DFT results

formula, system, method, remark, result
amorphous indium zinc oxide with an atomic In:Zn ratio of 1:3, "12 O atoms (those within 4 Å of the defect) at an O vacancy holding one H (charge +1; as H on metal; the missing O was bonded to 4 Zn; nearest metals Zn at 1.7 Å, Zn at 2.0 Å, Zn at 2.4 Å, Zn at 2.6 Å and Zn at 3.4 Å)", DFT-r2SCAN, "not checked against measurements; a learned potential made the glass; includes a lasting rearrangement of the glass; without the cell's charged background, about 0.2 eV higher per unit of positive charge", "mean O 1s binding energy shift in the initial-state approximation, relative to the same atoms without the defect 0.09 eV"
amorphous In-Ga-Zn oxide (In:Ga:Zn = 10:1:1), "12 non-hydroxyl O atoms (those within 4 Å of the defect) at interstitial H (charge -1; as a hydroxyl; nearest metals In at 2.6 Å, In at 2.7 Å, In at 2.7 Å, In at 2.8 Å and In at 2.9 Å)", DFT-r2SCAN, "not checked against measurements; a learned potential made the glass; it may ionize in a larger cell; metals trap two of the electrons, and in HSE06 such forms are almost never as stable as charge +1; without the cell's charged background, about 0.2 eV higher per unit of positive charge", "mean O 1s binding energy shift in the initial-state approximation, relative to the same atoms without the defect -0.02 eV"
amorphous indium zinc oxide with an atomic In:Zn ratio of 1:5, "12 O atoms (those within 4 Å of the defect) at an O vacancy holding one H (charge +1; as H on metal; the missing O was bonded to 1 In and 3 Zn; nearest metals Zn at 1.9 Å, Zn at 2.0 Å, In at 2.4 Å, Zn at 2.8 Å and Zn at 3.1 Å)", DFT-r2SCAN, "not checked against measurements; a learned potential made the glass; without the cell's charged background, about 0.2 eV higher per unit of positive charge", "mean O 1s binding energy shift in the initial-state approximation, relative to the same atoms without the defect 0.18 eV"
a-InGaZnO (In:Ga:Zn = 3:1:1), "12 O atoms (those within 4 Å of the defect) at interstitial H (charge -1; as H on metal; nearest metals Zn at 1.7 Å, In at 1.9 Å, In at 3.0 Å, In at 3.3 Å and Ga at 3.4 Å)", DFT-r2SCAN, "not checked against measurements; a learned potential made the glass; usually not the lowest form at this charge; without the cell's charged background, about 0.2 eV higher per unit of positive charge", "mean O 1s binding energy shift in the initial-state approximation, relative to the same atoms without the defect -0.06 eV"
a-InGaZnO (In:Ga:Zn = 2:1:1), "11 O atoms (those within 4 Å of the defect) at interstitial H (charge -1; as H on metal; nearest metals In at 1.8 Å, Zn at 1.9 Å, Zn at 1.9 Å, Zn at 2.3 Å and Ga at 3.2 Å)", DFT-r2SCAN, "not checked against measurements; a learned potential made the glass; usually not the lowest form at this charge; without the cell's charged background, about 0.2 eV higher per unit of positive charge", "mean O 1s binding energy shift in the initial-state approximation, relative to the same atoms without the defect -0.13 eV"
non-crystalline InGaZnO4 formed by cooling at 3 kelvin per picosecond, "12 non-hydroxyl O atoms (those within 4 Å of the defect) at interstitial H (charge +1; as a hydroxyl; nearest metals Zn at 2.4 Å, In at 2.7 Å, Zn at 2.9 Å, Ga at 3.0 Å and Zn at 3.0 Å)", DFT-r2SCAN, "not checked against measurements; a learned potential made the glass; includes a lasting rearrangement of the glass; without the cell's charged background, about 0.2 eV higher per unit of positive charge", "mean O 1s binding energy shift in the initial-state approximation, relative to the same atoms without the defect 0.04 eV"
amorphous In-Ga-Zn oxide (In:Ga:Zn = 3:2:1), "10 O atoms (those within 4 Å of the defect) at interstitial H (charge -1; as H on metal; nearest metals In at 1.7 Å, In at 2.0 Å, Ga at 2.6 Å, Ga at 2.7 Å and Ga at 3.5 Å)", DFT-r2SCAN, "not checked against measurements; a learned potential made the glass; usually not the lowest form at this charge; without the cell's charged background, about 0.2 eV higher per unit of positive charge", "mean O 1s binding energy shift in the initial-state approximation, relative to the same atoms without the defect -0.04 eV"
a-InGaZnO (In:Ga:Zn = 2:2:1), "11 non-hydroxyl O atoms (those within 4 Å of the defect) at interstitial H (charge -1; as a hydroxyl; nearest metals In at 2.5 Å, Zn at 2.5 Å, In at 2.9 Å, Zn at 3.0 Å and In at 3.2 Å)", DFT-r2SCAN, "not checked against measurements; a learned potential made the glass; metals trap two of the electrons, and in HSE06 such forms are almost never as stable as charge +1; includes a lasting rearrangement of the glass; without the cell's charged background, about 0.2 eV higher per unit of positive charge", "mean O 1s binding energy shift in the initial-state approximation, relative to the same atoms without the defect -0.17 eV"
amorphous In2O3, "17 O atoms (those within 4 Å of the defect) at an O vacancy holding two H (charge 0; as two H on metals; the missing O was bonded to 4 In; nearest metals In at 1.8 Å, In at 2.4 Å, In at 2.5 Å, In at 3.1 Å and In at 3.7 Å)", DFT-r2SCAN, not checked against measurements; a learned potential made the glass, "mean O 1s binding energy shift in the initial-state approximation, relative to the same atoms without the defect -0.11 eV"
amorphous In-Ga-Zn oxide (In:Ga:Zn = 1:2:1), "13 non-hydroxyl O atoms (those within 4 Å of the defect) at interstitial H (charge -1; as a hydroxyl; nearest metals Ga at 2.3 Å, In at 2.4 Å, Ga at 2.6 Å, Zn at 2.6 Å and In at 2.6 Å)", DFT-r2SCAN, "not checked against measurements; a learned potential made the glass; metals trap two of the electrons, and in HSE06 such forms are almost never as stable as charge +1; includes a lasting rearrangement of the glass; without the cell's charged background, about 0.2 eV higher per unit of positive charge", "mean O 1s binding energy shift in the initial-state approximation, relative to the same atoms without the defect -0.03 eV"
amorphous In-Ga-Zn oxide (In:Ga:Zn = 1:3:2), "13 non-hydroxyl O atoms (those within 4 Å of the defect) at interstitial H (charge +1; as a hydroxyl; nearest metals Zn at 2.5 Å, In at 2.5 Å, Ga at 2.5 Å, Zn at 2.6 Å and In at 2.7 Å)", DFT-r2SCAN, "not checked against measurements; a learned potential made the glass; without the cell's charged background, about 0.2 eV higher per unit of positive charge", "mean O 1s binding energy shift in the initial-state approximation, relative to the same atoms without the defect -0.02 eV"
amorphous In-Ga-Zn oxide (In:Ga:Zn = 5:1:6), "11 O atoms (those within 4 Å of the defect) at an O vacancy (charge +2; the missing O was bonded to 3 In and 1 Zn; nearest metals In at 2.4 Å, In at 2.5 Å, Zn at 2.7 Å, In at 2.9 Å and Zn at 3.1 Å)", DFT-r2SCAN, "not checked against measurements; a learned potential made the glass; without the cell's charged background, about 0.2 eV higher per unit of positive charge", "mean O 1s binding energy shift in the initial-state approximation, relative to the same atoms without the defect 0.22 eV"
a-InGaZnO (In:Ga:Zn = 2:3:1), "11 non-hydroxyl O atoms (those within 4 Å of the defect) at interstitial H (charge -1; as a hydroxyl; nearest metals Zn at 2.4 Å, In at 2.5 Å, In at 2.5 Å, In at 2.6 Å and In at 2.9 Å)", DFT-r2SCAN, "not checked against measurements; a learned potential made the glass; metals trap two of the electrons, and in HSE06 such forms are almost never as stable as charge +1; includes a lasting rearrangement of the glass; without the cell's charged background, about 0.2 eV higher per unit of positive charge", "mean O 1s binding energy shift in the initial-state approximation, relative to the same atoms without the defect -0.09 eV"
amorphous In-Ga oxide (In:Ga = 1:2), "13 O atoms (those within 4 Å of the defect) at an O vacancy holding one H (charge -1; as H on metal; the missing O was bonded to 2 In and 2 Ga; nearest metals Ga at 1.9 Å, Ga at 2.4 Å, In at 2.5 Å, In at 2.6 Å and In at 2.7 Å)", DFT-r2SCAN, "not checked against measurements; a learned potential made the glass; metals trap two of the electrons, and in HSE06 such forms are almost never as stable as charge +1; without the cell's charged background, about 0.2 eV higher per unit of positive charge", "mean O 1s binding energy shift in the initial-state approximation, relative to the same atoms without the defect 0.08 eV"
a-InGaZnO (In:Ga:Zn = 3:1:2), "10 O atoms (those within 4 Å of the defect) at an O vacancy (charge +2; the missing O was bonded to 3 In and 1 Zn; nearest metals Zn at 1.9 Å, In at 2.3 Å, In at 2.4 Å, In at 2.6 Å and In at 3.4 Å)", DFT-r2SCAN, "not checked against measurements; a learned potential made the glass; includes a lasting rearrangement of the glass; without the cell's charged background, about 0.2 eV higher per unit of positive charge", "mean O 1s binding energy shift in the initial-state approximation, relative to the same atoms without the defect 0.11 eV"
a-InGaZnO (In:Ga:Zn = 2:1:2), "13 O atoms (those within 4 Å of the defect) at an O vacancy holding one H (charge +1; as H on metal; the missing O was bonded to 2 In and 2 Zn; nearest metals In at 2.1 Å, In at 2.3 Å, Zn at 2.5 Å, Zn at 3.1 Å and In at 3.7 Å)", DFT-r2SCAN, "not checked against measurements; a learned potential made the glass; without the cell's charged background, about 0.2 eV higher per unit of positive charge", "mean O 1s binding energy shift in the initial-state approximation, relative to the same atoms without the defect 0.01 eV"
amorphous Hf0.5Zr0.5O2 on amorphous SiO2, model's 9 O atoms bonded to one Hf and one Si in the amorphous SiO2 in a stack, PBEsol on HSE06 geometries, atoms' shifts narrowly missed their lab check; one small model of the interface; includes this model's interface dipole, "average initial-state O 1s core-level shift relative to the mean binding energy inside the amorphous Hf0.5Zr0.5O2 -0.47 eV; minimum O 1s binding energy shift without final-state screening, measured from the average line inside the amorphous Hf0.5Zr0.5O2 -0.72 eV; upper end of the range of initial-state O 1s binding-energy shifts from the average line inside the a-Hf0.5Zr0.5O2 -0.12 eV"
amorphous Al2O3 on amorphous InGaZn4O7, model's 2 O atoms bonded to two Al and one In in the amorphous Al2O3 in a stack, PBEsol on HSE06 geometries, atoms' shifts narrowly missed their lab check; one small model of the interface; includes this model's interface dipole, "average initial-state O 1s core-level shift relative to the mean binding energy inside the amorphous InGaZn4O7 -0.50 eV; minimum O 1s binding energy shift without final-state screening, measured from the average line inside the amorphous InGaZn4O7 -0.77 eV; upper end of the range of initial-state O 1s binding-energy shifts from the average line inside the a-InGaZn4O7 -0.23 eV"
amorphous In-Ga-Zn oxide (In:Ga:Zn = 1:4:1), "14 O atoms (those within 4 Å of the defect) at an O vacancy holding one H (charge +1; as H on metal; the missing O was bonded to 3 Ga; nearest metals Ga at 1.8 Å, Ga at 2.3 Å, Ga at 2.8 Å, Ga at 3.0 Å and Ga at 3.1 Å)", DFT-r2SCAN, "not checked against measurements; a learned potential made the glass; without the cell's charged background, about 0.2 eV higher per unit of positive charge", "mean O 1s binding energy shift in the initial-state approximation, relative to the same atoms without the defect -0.03 eV"
HfO2 on the In-terminated (001) face of InAs, model's 10 O atoms bonded to two In and one Hf in the amorphous HfO2 in a stack, PBEsol on HSE06 geometries, atoms' shifts narrowly missed their lab check; one small model of the interface, "average initial-state O 1s core-level shift relative to the mean binding energy inside the amorphous HfO2 -0.03 eV; minimum O 1s binding energy shift without final-state screening, measured from the average line inside the amorphous HfO2 -0.39 eV; upper end of the range of initial-state O 1s binding-energy shifts from the average line inside the a-HfO2 0.31 eV"
amorphous In-Ga-Zn oxide (In:Ga:Zn = 4:2:3), "13 O atoms (those within 4 Å of the defect) at an O vacancy (charge +2; the missing O was bonded to 1 Ga and 2 Zn; nearest metals Zn at 2.0 Å, Ga at 2.1 Å, Zn at 2.3 Å, In at 3.5 Å and Ga at 3.6 Å)", DFT-r2SCAN, "not checked against measurements; a learned potential made the glass; without the cell's charged background, about 0.2 eV higher per unit of positive charge", "mean O 1s binding energy shift in the initial-state approximation, relative to the same atoms without the defect 0.34 eV"
amorphous Ga2O3 (a-Ga2O3), "21 non-hydroxyl O atoms (those within 4 Å of the defect) at an O vacancy holding two H (charge +2; as one H on metal and a hydroxyl; the missing O was bonded to 3 Ga; nearest metals Ga at 1.8 Å, Ga at 1.8 Å, Ga at 2.6 Å, Ga at 3.1 Å and Ga at 3.5 Å)", DFT-r2SCAN, "not checked against measurements; a learned potential made the glass; without the cell's charged background, about 0.2 eV higher per unit of positive charge", "mean O 1s binding energy shift in the initial-state approximation, relative to the same atoms without the defect 0.28 eV"
HfO2/SiO2 on s-Si0.75Ge0.25(001) (pseudomorphic to Si), model's 7 O atoms bonded to four Hf in the amorphous HfO2 in a stack, PBEsol on HSE06 geometries, atoms' shifts narrowly missed their lab check; one small model of the interface; the alloy is an ordered stand-in; includes this model's interface dipole, "mean ΔE_B(O 1s) (initial state, relative to mean E_B inside amorphous SiO2 on the channel top surface) 0.12 eV; min. initial-state O 1s CLS w.r.t. the average BE within a-SiO2 on the upper channel face -0.25 eV; upper end of the range of initial-state oxygen 1s XPS shifts from the mean peak position inside the amorphous SiO2 covering the channel's top face 0.58 eV"
amorphous indium zinc oxide with an atomic In:Zn ratio of 5:1, "22 non-hydroxyl O atoms (those within 4 Å of the defect) at an O vacancy holding two H (charge +2; as one H on metal and a hydroxyl; the missing O was bonded to 4 In and 1 Zn; nearest metals Zn at 2.0 Å, In at 2.3 Å, In at 2.6 Å, In at 2.7 Å and In at 2.8 Å)", DFT-r2SCAN, "not checked against measurements; a learned potential made the glass; without the cell's charged background, about 0.2 eV higher per unit of positive charge", "mean O 1s binding energy shift in the initial-state approximation, relative to the same atoms without the defect 0.15 eV"